Task: estimate the r²SCAN+rVV10 result for wurtzite Al0.67Sc0.33N alloyed with Ga at 16.7% of the cation sites ((0001) film, -2% epitaxial strain, one Al24Sc16Ga8N48 SQS supercell) (remark: not checked against measurements).
Answer: basal-plane static dielectric constant at fixed strain 9.51 and static dielectric constant along c at fixed strain 11.73

Q: What does r²SCAN give for wurtzite Al0.75Sc0.25N with substitutional Mg (4.17% of cations) and substitutional O (4.17% of anions) (no applied stress, one SQS realization with cell contents Al34Sc12Mg2N46O2)?
A: The basal-plane static dielectric constant at fixed strain is 9.06 and the static dielectric constant along c at fixed strain is 12.16.